DFT results

BaHgAsH [P4/nmm] (-1% biaxial strain in the (001) plane) was studied in DFT (PBEsol) (remark: without LO-TO splitting), where its ω_max(Γ) equals 776 cm^-1.
Pd2Cu2Zn [I4/mmm] (on the lattice of Pd2Au2Zn) was studied in DFT (PBEsol) (remark: without LO-TO splitting), where its ω_max(Γ) equals 153 cm^-1.
orthorhombic lanthanum copper germanide La4Cu3Ge [Pmm2, no. 25] (biaxially strained by +2.4% in the (001) plane) was studied in DFT (PBEsol) (remark: without LO-TO splitting), where its ω_max(Γ) equals 178 cm^-1.
Within Stillinger-Weber (force field), trigonal Hg4Se5TeZn2 [P3m1, no. 156] (biaxially strained by +1% in the (10-10) plane) (remark: without LO-TO splitting) is found to have an ω_max(Γ) of 308 cm^-1.
Within r2SCAN meta-GGA, tetragonal indium gallium aluminum nitride In2Ga2AlN5 [I-4m2, no. 119] (remark: without LO-TO splitting) is found to have an ω_max(Γ) of 721 cm^-1.
tetragonal B2NP [P-4m2, no. 115] was studied in r2SCAN meta-GGA (remark: without LO-TO splitting), where its ω_max(Γ) equals 922 cm^-1.
Within DFT (PBEsol), trigonal Ba2H2Se [P-3m1, no. 164] (4 GPa) (remark: without LO-TO splitting) is found to have an ω_max(Γ) of 808 cm^-1.
tetragonal Mg2Pd3Zn intermetallic [P4/mmm, no. 123] was studied in HSE06 hybrid DFT (remark: without LO-TO splitting), where its ω_max(Γ) equals 293 cm^-1.
tetragonal CaRuZn2 intermetallic [P4/mmm, no. 123] was studied in SOGGA11 (remark: without LO-TO splitting), where its ω_max(Γ) equals 238 cm^-1.
Within DFT (PBEsol), cubic perovskite CaFeO3 [Pm-3m, no. 221] (remark: without LO-TO splitting) is found to have an ω_max(Γ) of 627 cm^-1.
tetragonal Hg4Se2Te3Zn [I-4m2, no. 119] was studied in r2SCAN meta-GGA (remark: without LO-TO splitting), where its ω_max(Γ) equals 178 cm^-1.
tetragonal yttrium gallium nitride Y4Ga2N [I4/mmm, no. 139] was studied in HSE06 hybrid DFT (remark: without LO-TO splitting), where its ω_max(Γ) equals 440 cm^-1.
Within BEEF-vdW, trigonal lithium iridium telluride LiIrTe2 [P-3m1, no. 164] ([11-20]–[1-100] shear strain: +2.25%) (remark: doubtful: the differences between the cells may be largely numerical noise or rounding; without LO-TO splitting) is found to have an ω_max(Γ) of 310 cm^-1.
RbLiZnS2 [C2/c] was studied in r2SCAN meta-GGA (remark: without LO-TO splitting), where its ω_max(Γ) equals 365 cm^-1.
Ta3Sb2 [R-3m] (on the lattice of Sc3Sb2) was studied in MACE-MPA-0 (machine-learned potential) (remark: without LO-TO splitting), where its ω_max(Γ) equals 143 cm^-1.
rhombohedral sodium manganese tin chloride Na2MnSnCl6 [R3, no. 146] was studied in DFT (PBEsol) (remark: without LO-TO splitting), where its ω_max(Γ) equals 246 cm^-1.